First-principles data

Crystal, Case, Theory, Remark, Result
a-HfO2/a-Al2O3 stack, Hf atom (bonded to 6 O at 2.00 to 2.44 Å and 1 Hf at 3.60 Å; 1.9 Å from the defect's centre; 3.7 Å into the amorphous HfO2 from the interface) at an O vacancy (charge 0; 4.1 Å into the amorphous HfO2 from the interface) in a stack, PBEsol ΔSCF on HSE06 geometries, atoms' shifts narrowly missed their lab check; one small model of the interface; the frozen core made Hf's shifts 21% too large in test molecules, "Hf 4f chemical shift from the average binding energy in the bulk-like region of the amorphous HfO2 in the absence of the defect -0.63 eV; hafnium 4f chemical shift excluding final-state screening, referred to the average photoemission line inside the amorphous HfO2 film without the defect -0.10 eV; Hf 4f final-state shift, referenced to the mean peak position in the interior of the pristine amorphous HfO2 -0.53 eV"
free-standing (010) slab of polar orthorhombic (Pca21) HfO2 with 6 cation layers, "polar c axis, 2 O adsorbed as peroxide per 26 Å² cell on each surface", LDA on r²SCAN+rVV10 geometries, not checked against measurements, "surface energy σ (mean of both faces, relative to the crystal and free O2 at 0 K) 1.85 J/m2; energy measured from the monoclinic (P21/c) bulk and a reservoir of free O2 at 0 K 554.5 meV per cation; parent-crystal ΔE vs. bulk monoclinic (P21/c) 48.6 meV per cation; ΔE_rxn for bare film + O2 → surface peroxide, per O added (negative if exothermic) -0.233 eV; abs. face-to-face vacuum-level offset 1.13 eV"